HfGaAl2 [#139]; r²SCAN; lattice constant a: 3.886 Å; lattice constant c: 9.007 Å
(100) KLi2F3 surface [#139], d_slab = 7.5 Å; r2SCAN+D3(BJ); electron affinity: 0.53 eV
ZrNb4VN6 [#146]; PBEsol+DMFT; largest lasting moment of a d shell in the paramagnet: 0.310 μB; largest instantaneous moment of a d shell: 1.708 μB
Cr4Ni [#69]; vdW-DF2; density of states within about 0.2 eV of the Fermi level: 0.920 states/eV per atom
Pd4Te [#43]; vdW-DF-cx; density of states within about 0.2 eV of the Fermi level: 0.663 states/eV per atom
(100) BaAgBi surface [#129], d_slab = 10.0 Å; LDA (remark: doubtful: the gap is so narrow that the bands may be crossed or inverted); theoretical smallest direct gap: 0.022 eV
SrPdGa2 [#166]; LDA (remark: doubtful: it includes the strain energy of another functional's geometry); formation energy: -0.60 eV/atom
RbClF [#139], neutral F vacancy, 30-atom simulation cell; r²SCAN; largest shift of a host atom: 0.825 Å
InGaAsSb [#8], neutral In antisite on the Sb site (next to 2 Ga and 2 In), 36-atom host supercell, chemical potentials taken from the elemental phases; LDA (remark: doubtful: it includes the strain energy of another functional's geometry); formation energy: 1.17 eV
SrPdF6 [#166]; HSE06; theoretical widest gap near the Fermi level: 4.404 eV; theoretical gap between filled and empty levels: 4.404 eV
CuHg2AlSe4 [#82], In at the Al position, substituted fraction x = 1/4; r²SCAN; theoretical gap between filled and empty levels: 0.000 eV
SrCaNI [#166]; HSE06; theoretical smallest direct gap: 3.179 eV
Ba5Ga [#123]; rVV10; density of states within about 0.2 eV of the Fermi level: 1.489 states/eV per atom; shear modulus (Hill average): 6.97 GPa; Young's modulus (Hill average): 17.45 GPa; elastic constant C11: 28.67 GPa; elastic constant C12: 3.44 GPa; elastic constant C13: 7.07 GPa
Pd20Te7 [R-3], Br substituting for Te (12-fold site), 1 in 14; PBEsol; substitution energy: 1.54 eV
BeB2C2 [#59], neutral B antisite on the C site (site 1 of 3), 40-atom simulation cell; HSE06; theoretical widest gap near the Fermi level: 0.251 eV; theoretical gap between filled and empty levels: 0.000 eV
Cs2UBr6 [#225]; PBEsol; volume: 37.0 Å³/atom
(010) Fe3B4 surface [#71], d_slab = 7.4 Å; GAM (remark: doubtful: it includes the strain energy of another functional's geometry); surface energy: 3.39 J/m2
C49 TiSi2 [#63]; OFR2 (remark: doubtful: it includes the strain energy of another functional's geometry); formation energy: -0.54 eV/atom; vs experimental value: TiSi2 (orthorhombic, Fddd): formation enthalpy -42.9 kcal/mol
ScAgP2O7 [#5], Si at the P position, substituted fraction x = 1/6; PBEsol; substitution energy: -0.13 eV
(11-20) Ba2Zn2O2SeTe surface [#156], d_slab = 6.3 Å; r²SCAN; electron affinity: 1.89 eV
(100) Pd2CuAl surface [#139], d_slab = 6.0 Å; r2SCAN+D3(BJ)-ATM; surface energy: 1.90 J/m2
BaSr4Ca8 [#12]; r²SCAN; lattice constant a: 12.98 Å; lattice constant b: 5.785 Å; lattice constant c: 16.93 Å; density: 2.119 g/cm³; mean distance to the nearest neighbour: 4.015 Å; β of the conventional cell: 94.60 °
NbVMo3 [Cmcm], (001) surface, 6.6 Å film; r²SCAN; mean distance to the nearest neighbour: 2.635 Å; distance between the film's outermost nuclei: 4.552 Å; shortest distance between two atoms: 2.560 Å
Hf6PtGe2 [P31m], Ag substituting for Pt, 1 in 6; r²SCAN; lattice constant a: 7.545 Å; lattice constant c: 3.595 Å; mean distance from the doped site to its 6 nearest neighbours: 2.729 Å; change in volume per atom: 0.208 %